ScIrGe [Pnma], (001) surface, ending in Sc over Ge; DFT (r2SCAN); vacuum work function: 3.14 eV